Computed values

crystal & system & theory & remark & result \\
\hline
solid Fe(C7H7O)2 (C7H7O has SMILES CC([O-])=C1C=CC=C1) & molecular crystal, space group P21/c, 4 formula units per primitive cell & r2SCAN-D4//rev-vdW-DF2 & the same calculation in rev-vdW-DF2 missed its lab check on differences between like compounds & static sublimation energy (no vibrations) 122.8 kJ/mol; sublimation enthalpy at 298 K 116.2 kJ/mol; D4 dispersion part of the static sublimation energy 63.6 kJ/mol \\
solid Os(C6H8)(C6H6) (C6H8 has SMILES C1=CCCC=C1) & molecular crystal, space group P212121, 4 formula units per primitive cell, hypothetical packing copied from the Ru analogue & rev-vdW-DF2 & this method missed its lab check on differences between like compounds; this functional's sublimation energies depend on the pseudopotentials & static sublimation energy (no vibrations) 102.9 kJ/mol; sublimation enthalpy at 298 K (estimated as the static energy minus 2RT) 97.9 kJ/mol; energy to separate the crystal into unrelaxed molecules 104.0 kJ/mol; energy change of a free molecule on relaxing from its shape in the crystal -1.1 kJ/mol \\
solid W(C11H14)(CO)3 (C11H14 has SMILES CC1Cc2ccccc2C1C) & molecular crystal, space group P212121, 4 formula units per primitive cell, hypothetical packing copied from the Cr analogue & rev-vdW-DF2 & this method missed its lab check on differences between like compounds; this functional's sublimation energies depend on the pseudopotentials & static sublimation energy (no vibrations) 121.5 kJ/mol; sublimation enthalpy at 298 K (estimated as the static energy minus 2RT) 116.6 kJ/mol; energy to separate the crystal into unrelaxed molecules 125.6 kJ/mol; energy change of a free molecule on relaxing from its shape in the crystal -4.1 kJ/mol \\
sublimation Ga2(C5H9O2)2(Et)4(s) → Ga2(C5H9O2)2(Et)4(g) (C5H9O2 has SMILES [O-]CC1CCCO1) & molecular crystal, space group P21/c, Z = 4 in the primitive cell, hypothetical structure based on the Al analogue & r2SCAN-D4//rev-vdW-DF2 & the same calculation in rev-vdW-DF2 missed its lab check on differences between like compounds & static sublimation energy (no vibrations) 124.3 kJ/mol; sublimation enthalpy at 298 K (estimated as the static energy minus 2RT) 119.3 kJ/mol; D4 dispersion part of the static sublimation energy 84.6 kJ/mol \\
solid Ga(C11H24NOS)3 (C11H24NOS has SMILES CCN(CC)CC([O-])CSC(C)(C)C) & molecular crystal, space group P-1, 2 formula units per primitive cell & r2SCAN-D4//rev-vdW-DF2 & the same calculation in rev-vdW-DF2 missed its lab check on differences between like compounds & static sublimation energy (no vibrations) 182.5 kJ/mol; sublimation enthalpy at 298 K (estimated as the static energy minus 2RT) 177.6 kJ/mol; D4 dispersion part of the static sublimation energy 130.1 kJ/mol \\
sublimation Ga2(hmds)2(C7H17N2)2H2(s) → Ga2(hmds)2(C7H17N2)2H2(g) (C7H17N2 has SMILES CN(C)CC(C)(C)C[NH-]) & molecular crystal, SG P21/c, 2 f.u./primitive cell & rev-vdW-DF2 & this method missed its lab check on differences between like compounds; this functional's sublimation energies depend on the pseudopotentials & static sublimation energy (no vibrations) 182.8 kJ/mol; sublimation enthalpy at 298 K (estimated as the static energy minus 2RT) 177.9 kJ/mol; energy to separate the crystal into unrelaxed molecules 190.5 kJ/mol; energy change of a free molecule on relaxing from its shape in the crystal -7.6 kJ/mol \\
solid Ga(C7H9O2)3 (C7H9O2 has SMILES CC(=O)C1=C([O-])CCC1) & molecular crystal, space group P21/c, 4 formula units per primitive cell, hypothetical packing copied from the Al analogue & r2SCAN-D4//rev-vdW-DF2 & the same calculation in rev-vdW-DF2 missed its lab check on differences between like compounds & static sublimation energy (no vibrations) 175.0 kJ/mol; sublimation enthalpy at 298 K (estimated as the static energy minus 2RT) 170.1 kJ/mol; D4 dispersion part of the static sublimation energy 106.9 kJ/mol \\
solid Zr(C17H33N2Si2)(Me) (C17H33N2Si2 has SMILES CC(C)(C)[N-][Si](C)(C)c1cc[c-]([Si](C)(C)[N-]C(C)(C)C)c1) & molecular crystal, SG P21/c, 4 f.u./primitive cell & rev-vdW-DF2 & this method missed its lab check on differences between like compounds; this functional's sublimation energies depend on the pseudopotentials & static sublimation energy (no vibrations) 125.0 kJ/mol; sublimation enthalpy at 298 K (estimated as the static energy minus 2RT) 120.0 kJ/mol; energy to separate the crystal into unrelaxed molecules 128.7 kJ/mol; energy change of a free molecule on relaxing from its shape in the crystal -3.8 kJ/mol \\
solid Ru(cod)(C7H5F3) (C7H5F3 has SMILES FC(F)(F)c1ccccc1) & molecular crystal, P212121, Z = 4 (primitive cell) & r2SCAN+rVV10//rev-vdW-DF2 & the same calculation in rev-vdW-DF2 missed its lab check on differences between like compounds & static sublimation energy (no vibrations) 119.6 kJ/mol; sublimation enthalpy at 298 K (estimated as the static energy minus 2RT) 114.7 kJ/mol \\
solid Sn(C6H11)3Cl (C6H11 has SMILES [CH-]1CCCCC1) & molecular crystal, SG P21/c, 4 f.u./primitive cell & PBE0-D4//rev-vdW-DF2 & the same calculation in rev-vdW-DF2 missed its lab check on differences between like compounds; the crystal's structure is less sure, from a coarse mesh & static sublimation energy (no vibrations) 121.3 kJ/mol; sublimation enthalpy at 298 K (estimated as the static energy minus 2RT) 116.4 kJ/mol; D4 dispersion part of the static sublimation energy 132.9 kJ/mol \\
Rh$_4$F$_{20}$(s) → Rh$_4$F$_{20}$(g) & molecular crystal, SG P21/c, 2 f.u./primitive cell & r2SCAN+rVV10//rev-vdW-DF2 & the same calculation in rev-vdW-DF2 missed its lab check on differences between like compounds; a free molecule has an imaginary mode; a free molecule's electronic state is unsure & static sublimation energy (no vibrations) 156.1 kJ/mol; sublimation enthalpy at 298 K 151.5 kJ/mol \\
solid Ru(C11H17)(C7H5F6) (C11H17 has SMILES CCc1c(C)c(C)[c-](C)c1C, C7H5F6 has SMILES C=C(C=C([CH2-])C(F)(F)F)C(F)(F)F) & molecular crystal, P21, Z = 2 (primitive cell) & rev-vdW-DF2 & this method missed its lab check on differences between like compounds; this functional's sublimation energies depend on the pseudopotentials & static sublimation energy (no vibrations) 111.9 kJ/mol; sublimation enthalpy at 298 K (estimated as the static energy minus 2RT) 106.9 kJ/mol; energy to separate the crystal into unrelaxed molecules 119.6 kJ/mol; energy change of a free molecule on relaxing from its shape in the crystal -7.8 kJ/mol \\